{"compound": "SnO2(101) [P42/mnm] covered by Bi2O3(010) [P21/c]", "method": "r2SCAN+rVV10 with HSE06 band edges", "VBM of the film relative to the substrate [eV]": 1.71}